revTPSS run on Al1 In1 O3 [Pm3̄m] (remark: doubtful) finished: mean density of states in a window of roughly ±0.2 eV centred on EF = 0.225 states/eV per atom
GGA-PBE run on Al5 Cu1 W2 [P4/mmm], ε_[100] = -0.8%, uniaxial finished: mean density of states in a window of roughly ±0.2 eV centred on EF = 0.118 states/eV per atom, strain energy per atom = 0.447 meV per atom, uniaxial stress (tension positive) = -1.306 GPa
LDA run on Mo1 Re1 Se4, two-dimensional (2D) nanosheet, with the lattice vectors of MoReS₄ finished: mean density of states in a window of roughly ±0.2 eV centred on EF = 0.333 states/eV per atom
GGA-PBE run on hcp Mg, ε_[112̄0] = +1.5%, uniaxial finished: mean density of states in a window of roughly ±0.2 eV centred on EF = 0.422 states/eV per atom
GGA-PBE run on ordered TaSi₀.₅Ge₀.₅ [Pmm2], ε_[010] = +0.5%, uniaxial finished: mean density of states in a window of roughly ±0.2 eV centred on EF = 0.365 states/eV per atom, mean Fermi velocity ⟨vF⟩ = 6.802 10⁵ m/s
GGA-PBE run on RuCuAl4 [P4/mmm] finished: mean density of states in a window of roughly ±0.2 eV centred on EF = 0.341 states/eV per atom
r²SCAN run on orthorhombic PtSi [Pnma], at 3 GPa finished: mean density of states in a window of roughly ±0.2 eV centred on EF = 0.221 states/eV per atom
GGA-PBEsol run on B8 Cu1 Mn1 [C2/m] finished: mean density of states in a window of roughly ±0.2 eV centred on EF = 0.288 states/eV per atom, spin polarisation of the electronic states near the Fermi level = 2.74 %, largest atomic spin magnetic moment = 0.530 μ_B